First-principles data

- interstitial oxygen close to the interface of m-HfO$_{2}$(001) with amorphous SiO$_{2}$, 0.3 Å into the monoclinic HfO2 from interface 2, bonded to 2 Si at charge +2, bonded to 2 Si at charge -2: HISS (remark: one site in one model; shallow levels aren't counted; the defect moves or rebonds away from this site; its depth differs with its charge) stable charge q for E$_{F}$ at the VBM of monoclinic HfO$_{2}$ 2 e, stable q for E$_{F}$ = CBM of monoclinic HfO$_{2}$ -2 e
- hydroxylated α-Al$_{2}$O$_{3}$(0001) (15.3 bridging OH/nm²), band of the rock of CH3 bonded to Si (the 2nd highest in wavenumber of 3 such; 2 modes per cell) at the reacting site before the step O-SiMe3* + ZnEt2 → O-ZnEt* + SiMe3Et (earlier: SiMe3(NMe2) binds at O-H and loses NMe2 as HNMe2), 1.4 nm² surface cell: GGA-PBEsol (remark: such values missed their lab check in r2SCAN+rVV10) intensity-weighted ⟨ν̃_harm⟩ 727 1/cm